With r²SCAN + T-matrix and Boltzmann transport, we obtain for Na_C in 4H-silicon carbide (P6₃mc) (4H, C(h) site, q = +3, Na off-site in an interstitial-vacancy-like geometry, no phonon-carrier scattering, n_def = 1e20 cm⁻³, isotropic average) (remark: this method missed its lab check on dopants that give free carriers; the defect's scattering is probably a little low) a lattice thermal conductivity (LTC) at T = 200 K of 207 W/m·K, a lattice thermal conductivity (LTC) at T = 400 K of 107 W/m·K and a lattice thermal conductivity (LTC) at T = 600 K of 77.8 W/m·K.